Simulation summary

Ca-substituted Pbca ZrO2 (antipolar orthorhombic), Ca/(all cations) = 3.12%, compensating O vacancy site fraction = 1.56%, -2% biaxial strain relative to the polar phase's (001) plane, lowest-energy orientation for this phase, one Zr31CaO63 SQS cell
functional: r²SCAN+rVV10
average volume per cation: 33.83 Å3
half the trace of the in-plane stress tensor (tensile positive): -0.1 GPa

wurtzite-type GaN with zinc substituted on 4.17% and niobium on 2.08% of the cation sites, fully relaxed, single Ga45Zn2NbN48 SQS
functional: r²SCAN+rVV10
average volume per cation: 22.79 Å3
c/a ratio: 1.626
average internal structural parameter u: 0.3771

Ce-doped polar orthorhombic HfO2 (Pca2₁) with Ce on 6.25% of cation sites, (111) film under 0% biaxial strain, one quasirandom Hf30Ce2O64 supercell, lowest of the unconstrained polarization-reversal paths found, 32 f.u. reversed
functional: r²SCAN+rVV10
transition-state volume per cation: 33.38 Å3
calculated bandgap energy (at the transition state): 2.33 eV

polar orthorhombic (Pca21) ZrO2 with Ga on 12.5% of the cation sites and compensating vacancies on 3.12% of the O sites, stress-free, one quasi-random Zr28Ga4O62 cell, uniform polarization reversal with oxygen crossing the cation planes, through Pbcm
functional: r²SCAN+rVV10
remark: the polar phase is strongly distorted; includes an atom's hop to another site
transition-state volume per cation: 32.82 Å3
calculated bandgap energy (at the transition state): 3.93 eV

tetragonal (P42/nmc) Hf0.5Zr0.5O2:Mg with Mg at a cation-site fraction of 3.12% and compensating V_O at an O-site fraction of 1.56%, +3% biaxial strain relative to the polar phase's (111) plane, lowest-energy orientation for this phase, one Zr16Hf15MgO63 SQS cell
functional: r²SCAN+rVV10
remark: the tetragonal cell is distorted, and is tetragonal only on average
average volume per cation: 34.08 Å3
half the trace of the in-plane stress tensor (tensile positive): 4.3 GPa

polar orthorhombic (Pca21) ZrO2 with Ta on 3.12% of the cation sites and N on 1.56% of the anion sites, stress-free, one quasi-random Zr31TaO63N cell, uniform polarization reversal through the tetragonal structure
functional: r²SCAN+rVV10
transition-state volume per cation: 33.92 Å3
calculated bandgap energy (at the transition state): 4.18 eV

Sc-doped wurtzite GaN with Sc on 16.7% of cation sites, (0001) thin film under +3% biaxial strain, one quasirandom Ga40Sc8N48 supercell
functional: r²SCAN+rVV10
average volume per cation: 24.41 Å3
c/a ratio: 1.524
average internal structural parameter u: 0.3909
half the trace of the in-plane stress tensor (tensile positive): 10.0 GPa

wurtzite Al0.83Sc0.17N with Y on 2.08% of the cation sites, stress-free, one quasi-random Al39Sc8YN48 cell, lowest unconstrained path found for polarization reversal in 48 formula units
functional: r²SCAN+rVV10
transition-state volume per cation: 22.49 Å3
(c/a)_TS: 1.575
calculated bandgap energy (at the transition state): 3.79 eV

ZrO2:(Sc,Ta) in the polar Pca2₁ phase, on 3.12% and 3.12% of cation sites respectively, fully relaxed, single Zr30ScTaO64 SQS
functional: r²SCAN+rVV10
average volume per cation: 33.76 Å3
average anion off-centering along the polar direction, relative to the fluorite sites: 0.287 Å

wurtzite-type AlN with indium substituted on 4.17% and yttrium on 4.17% of the cation sites, fully relaxed, single Al44In2Y2N48 SQS
functional: r²SCAN+rVV10
average volume per cation: 21.64 Å3
c/a ratio: 1.595
average internal structural parameter u: 0.3828

tetragonal (P42/nmc) HfO2 co-doped with Al on 6.25% and Ti on 3.12% of the cation sites, with compensating vacancies on 1.56% of the O sites, fully relaxed, single Hf29Al2TiO63 SQS
functional: r²SCAN+rVV10
remark: the tetragonal cell is distorted, and is tetragonal only on average
average volume per cation: 32.83 Å3

wurtzite AlN with Sc on 25% of the cation sites, (0001) film at -3% biaxial strain, one quasi-random Al36Sc12N48 cell
functional: r²SCAN+rVV10
average volume per cation: 21.72 Å3
c/a ratio: 1.646
average internal structural parameter u: 0.3782
half the trace of the in-plane stress tensor (tensile positive): -11.7 GPa

Lu-doped wurtzite GaN with Lu on 33.3% of cation sites, (0001) thin film under -3% biaxial strain, one quasirandom Ga32Lu16N48 supercell
functional: r²SCAN+rVV10
average volume per cation: 24.92 Å3
c/a ratio: 1.665
average internal structural parameter u: 0.3744
half the trace of the in-plane stress tensor (tensile positive): -8.6 GPa

O-deficient t-HfO2 (P42/nmc) with 3.12% of O sites vacant and uncompensated, lattice-matched to the (001) plane of the polar phase at 0% biaxial strain, in its own lowest-energy orientation, Hf32O62 supercell
functional: r²SCAN+rVV10
average volume per cation: 33.03 Å3
half the trace of the in-plane stress tensor (tensile positive): 0.9 GPa

Al-doped wurtzite Ga0.75Sc0.25N with Al on 25% of cation sites, fully relaxed, single Ga24Sc12Al12N48 SQS
functional: r²SCAN+rVV10
average volume per cation: 23.48 Å3
c/a ratio: 1.577
average internal structural parameter u: 0.3860

La-doped wurtzite Al0.67Sc0.33N with La on 8.33% of cation sites, biaxially strained (+2%) (0001) film, single Al28Sc16La4N48 SQS, coherent polarization reversal through the layered hexagonal phase
functional: r²SCAN+rVV10
transition-state volume per cation: 22.91 Å3
(c/a)_TS: 1.351
calculated bandgap energy (at the transition state): 1.46 eV

wurtzite GaN with Lu on 16.7% of the cation sites, (0001) film at +1% biaxial strain, one quasi-random Ga40Lu8N48 cell, lowest unconstrained path found for polarization reversal in 48 formula units
functional: r²SCAN+rVV10
transition-state volume per cation: 24.72 Å3
(c/a)_TS: 1.592
calculated bandgap energy (at the transition state): 2.08 eV

monoclinic Hf0.5Zr0.5O2, space group P21/c, doped with beryllium (3.12% of cation sites) and containing 1.56% compensating oxygen vacancies, +2% biaxial strain relative to the polar phase's (001) plane, lowest-energy orientation for this phase, one Zr16Hf15BeO63 SQS cell
functional: r²SCAN+rVV10
average volume per cation: 34.75 Å3
half the trace of the in-plane stress tensor (tensile positive): -0.1 GPa

polar orthorhombic (Pca21) Hf0.5Zr0.5O2 with Y on 6.25% of the cation sites and compensating vacancies on 1.56% of the O sites, (111) film at +1% biaxial strain, one quasi-random Hf15Zr15Y2O63 cell, uniform polarization reversal with the polar and spacer layers swapping roles
functional: r²SCAN+rVV10
transition-state volume per cation: 34.03 Å3
calculated bandgap energy (at the transition state): 4.11 eV

polar orthorhombic (Pca21) ZrO2, stress-free, uniform polarization reversal with oxygen crossing the cation planes, through Pbcm
functional: r²SCAN+rVV10
transition-state volume per cation: 33.02 Å3
calculated bandgap energy (at the transition state): 4.50 eV

wurtzite-type GaN with magnesium substituted on 25% and zirconium on 25% of the cation sites, zero stress, single Ga24Mg12Zr12N48 SQS, lowest-energy unconstrained switching path found, 48 f.u. reversed
functional: r²SCAN+rVV10
transition-state volume per cation: 25.31 Å3
(c/a)_TS: 1.502
calculated bandgap energy (at the transition state): 1.97 eV

Lu-doped wurtzite Al0.83Sc0.17N with Lu on 12.5% of cation sites, σ = 0, Al34Sc8Lu6N48 SQS (one configuration), homogeneous P reversal, wurtzite → h-BN-like → inverted wurtzite
functional: r²SCAN+rVV10
transition-state volume per cation: 22.15 Å3
(c/a)_TS: 1.280
calculated bandgap energy (at the transition state): 2.19 eV

HfO2:Y (Pca2₁, 6.25% cation-site substitution, 1.56% of O sites vacant for charge balance), (111) thin film under -2% biaxial strain, one quasirandom Hf30Y2O63 supercell
functional: r²SCAN+rVV10
average volume per cation: 32.76 Å3
average anion off-centering along the polar direction, relative to the fluorite sites: 0.281 Å
half the trace of the in-plane stress tensor (tensile positive): -8.2 GPa

wurtzite AlN with Hf on 12.5% of the cation sites and compensating vacancies on 4.17% of the cation sites, stress-free, one quasi-random Al40Hf6N48 cell
functional: r²SCAN+rVV10
average volume per cation: 21.69 Å3
c/a ratio: 1.558
average internal structural parameter u: 0.3941

antipolar orthorhombic (Pbca) Hf0.5Zr0.5O2 with Nb on 6.25% of the cation sites and N on 3.12% of the anion sites, stress-free, one quasi-random Hf15Zr15Nb2O62N2 cell
functional: r²SCAN+rVV10
average volume per cation: 33.15 Å3

zinc blende AlN co-doped with 12.5% Mg and 4.17% Mo on the cation sites, fully relaxed, single Al40Mg6Mo2N48 SQS
functional: r²SCAN+rVV10
average volume per cation: 21.65 Å3

Ce-doped polar orthorhombic Hf0.25Zr0.75O2 (Pca2₁) with Ce on 6.25% of cation sites, fully relaxed, single Zr23Hf7Ce2O64 SQS
functional: r²SCAN+rVV10
average volume per cation: 34.19 Å3
average anion off-centering along the polar direction, relative to the fluorite sites: 0.281 Å

tetragonal (P42/nmc) HfO2:Er with Er at a cation-site fraction of 6.25% and compensating V_O at an O-site fraction of 1.56%, -2% biaxial strain relative to the polar phase's (001) plane, lowest-energy orientation for this phase, one Hf30Er2O63 SQS cell
functional: r²SCAN+rVV10
average volume per cation: 32.38 Å3
half the trace of the in-plane stress tensor (tensile positive): -7.7 GPa

rs-GaN with 58.3 cation% Sc, fully relaxed, single Sc28Ga20N48 SQS
functional: r²SCAN+rVV10
average volume per cation: 21.09 Å3

In-doped wurtzite AlN with In on 50% of cation sites, zero stress, single Al24In24N48 SQS, lowest-energy unconstrained switching path found, 48 f.u. reversed
functional: r²SCAN+rVV10
transition-state volume per cation: 25.91 Å3
(c/a)_TS: 1.630
calculated bandgap energy (at the transition state): 1.18 eV

Sc-doped wurtzite AlN with Sc on 37.5% of cation sites, zero stress, single Al30Sc18N48 SQS, lowest-energy unconstrained switching path found, 48 f.u. reversed
functional: r²SCAN+rVV10
transition-state volume per cation: 22.28 Å3
(c/a)_TS: 1.284
calculated bandgap energy (at the transition state): 1.95 eV

oxygen-deficient ferroelectric o-phase ZrO2 (Pca2_1), uncompensated, O-site vacancy fraction 3.12%, film orientation: (001), biaxial strain: 0%, cell: Zr32O62
functional: r²SCAN+rVV10
average volume per cation: 33.77 Å3
average anion off-centering along the polar direction, relative to the fluorite sites: 0.308 Å
half the trace of the in-plane stress tensor (tensile positive): 0.0 GPa